DFT results

Task: estimate the HSE06 result for dimanganese phosphide (Mn₂P) [P6₃/mmc].
Answer: mean density of states in a window of roughly ±0.2 eV centred on EF 0.400 states/eV per atom, isotropic shear modulus μ (Hill approximation) 130.8 GPa, modulus of elasticity (Hill average) 333.7 GPa, elastic modulus C11 388.2 GPa, elastic modulus C12 164.1 GPa and elastic modulus C13 158.9 GPa